Q: What does r2SCAN give for AsDyORu (P4/nmm, tetragonal)?
A: The free-carrier plasma frequency is 2.83 eV, the root mean square (RMS) electron velocity on the Fermi surface is 4.63 ×10⁵ m/s, the product of resistivity and mean free path is 29.4 ×10⁻¹⁶ Ω m², the minimum plasma energy ħω_p is 0.42 eV, the plasma frequency along the direction where it is highest is 3.46 eV and the best-axis ρλ is 19.8 ×10⁻¹⁶ Ω m².